{"compound": "a-InGaZnO4 obtained at a quenching rate of 270 K ps⁻¹", "system": "O atom (bonded to 3 In and 1 Zn; to 3 In and 2 Zn without the defect; 3.17 Å from the defect) at interstitial H (charge -1; as a hydroxyl; nearest metals Zn at 2.2 Å, Zn at 2.3 Å, In at 2.5 Å, In at 2.6 Å and In at 2.7 Å)", "method": "LAK on r2SCAN geometries", "remark": "such values missed their lab check; a learned potential made the glass; metals trap two of the electrons, and in HSE06 such forms are almost never as stable as charge +1; includes a lasting rearrangement of the glass", "¹⁷O QCC (C_Q) [MHz]": 1.84}